Simulation summary

1. C substituting for O, with H added, near the a-HfO₂/a-In₂O₃ interface, a-In₂O₃ side of interface 1, d = 2.3 Å: TASK (remark: one site in one model; one charge is only metastable; a nearby site is lower; a lower state of another sort isn't counted; includes a wider rearrangement of the stack; an unsure charge correction; the same calculation in HSE06 missed its lab check) Fermi level above the amorphous In₂O₃ VBM at which charge states +5 and +4 have equal formation energy 3.70 eV